{"formula": "clean W(110) surface", "case": "tetrakis(dimethylamido)molybdenum adsorbed on a full inhibitor layer of bis(dimethylamino)dimethylsilane (bound by SiMe2(NMe2)2 → SiC4H12N* + C2H6N*; 1.3 per nm²), 1.48 nm² cell", "xc": "transition-state theory on r2SCAN+rVV10", "remark": "not checked against measurements; with estimated vibrations", "common logarithm of k_des in s⁻¹ for the molecularly adsorbed species leaving intact at 150 °C": 12.0}
{"formula": "amorphous SiO₂ with a methylated surface, used as a model of SiOCH, having 2.8 Si-CH₃ and 1.4 OH per square nanometer", "case": "H2 adsorbed on a full inhibitor layer of hexafluoroacetylacetone (enol) (bound by Hhfac + OH* → C5HO2F6* + H2O; 0.7 per nm²), 1.45 nm² cell", "xc": "transition-state theory on optB88-vdW//r2SCAN+rVV10", "remark": "r2SCAN+rVV10 missed its lab check on layers' densities and losses; one patch of a glass that a learned potential made; the slab may have a lower form", "common logarithm of k_des in s⁻¹ for the molecularly adsorbed species leaving intact at 150 °C": 12.4, "common logarithm of k_des in s⁻¹ for the molecularly adsorbed species leaving intact at 250 °C": 12.3, "common logarithm of k_des in s⁻¹ for the molecularly adsorbed species leaving intact at 350 °C": 12.3, "common logarithm of k_des in s⁻¹ for the molecularly adsorbed species leaving intact at 450 °C": 12.3}
{"formula": "bare Cu(111)", "case": "isopropoxodimethylaluminium adsorbed on a full inhibitor layer of butanethiol (bound by BuSH → C4H9S* + ½ H2; 6.1 per nm²), 1.48 nm² cell", "xc": "transition-state theory on optB88-vdW//r2SCAN+rVV10", "remark": "not checked against measurements; with estimated vibrations", "common logarithm of k_des in s⁻¹ for the molecularly adsorbed species leaving intact at 150 °C": 12.5}
{"formula": "amorphous Al2O3 with 7.2 OH per nm²", "case": "MoCl5 adsorbed on a full inhibitor layer of hexanethiol (bound by HexSH + OH* → C6H13S* + H2O; 4.5 per nm²), 1.11 nm² cell", "xc": "transition-state theory on r2SCAN+rVV10", "remark": "not checked against measurements; one patch of a glass that a learned potential made; the adsorbed precursor has a lower state, perhaps behind a barrier; the slab has a lower form; with estimated vibrations", "common logarithm of k_des in s⁻¹ for the molecularly adsorbed species leaving intact at 250 °C": 12.6}